First-principles data

* amorphous SiO2 film surface with an areal OH density of 4.1/nm², reaction O-H* + Mo(NMe2)4 → O-Mo(NMe2)3* + HNMe2 (Mo(NMe2)4 = tetrakis(dimethylamido)molybdenum) at a full inhibitor layer of (dimethylamino)trimethylsilane (bound by SiMe3(NMe2) + H* → SiC3H9* + C2H7N; 2.8 per nm²), 1.45 nm² supercell: r²SCAN+rVV10 (remark: not checked against measurements; one patch of a glass that a learned potential made; the slab has a lower form) ΔE_rxn (separated reactants → adsorbed products) 1.05 eV, net reaction energy with reactants and products at infinite separation 0.70 eV